{"compound": "Ca2Sc2Si2O", "space_group": "I4/mmm", "method": "HSE06", "calculated band gap [eV]": 0.00}
{"compound": "HfTaMo", "space_group": "I4mm", "method": "r²SCAN", "unscreened plasma energy of free electrons [eV]": 5.25, "least unscreened plasma energy over polarisations [eV]": 3.81, "lowest plasmon [eV]": 13.84, "sunlight absorbed by an opaque piece [%]": 40, "daylight through a 10 nm film [%]": 19, "width of hyperbolic range [eV]": 0.00}
{"compound": "CsZnAlAs2", "space_group": "Cmme", "method": "r²SCAN+rVV10", "nearest neighbours (Zn–As) [Å]": 2.31, "nearest neighbours (Al–As) [Å]": 2.51, "nearest neighbours (Cs–As) [Å]": 3.69}
{"compound": "Ba2Zn4GeSi3", "space_group": "P-4m2", "method": "r²SCAN", "field gradient Vzz (Ba) [×10²¹ V/m²]": 3.99, "field gradient's asymmetry (Ba)": 0.10, "quadrupole coupling size (Ba) [MHz]": 22.8, "highest NQR line (Ba) [MHz]": 11.4, "field gradient Vzz (Ge) [×10²¹ V/m²]": -16.0, "field gradient's asymmetry (Ge)": 0.00}